Simulation summary

Compound  Case  Method  Remark  Result
gaseous Ir(acac)(CO)  name: (acetylacetonato)(carbonyl)iridium  binary-encounter-Bethe (BEB) theory on G0W0 levels//ωB97X-D3(BJ)  not checked against measurements  peak value of the total electron ionisation cross-section Q_ion 26.7 Å²; electron kinetic energy at the ionisation cross-section peak (E_peak) 78 eV
(SH + H)/Ge(100)-(2×1) with one pair on every dimer and all pairs oriented alike along the row  band of the Ge-H stretch of GeH bonded to three Ge (one mode per cell) at the reacting site after the step S-H* + MoO2Cl2 → S-MoO2Cl* + HCl, simulation cell of 1.3 nm²  r2SCAN+rVV10  the product may have lower forms  average bond length for the stretching mode 1.538 Å; bond-parallel Cartesian force constant k_∥ between the two bonded atoms 15.3 eV/Å²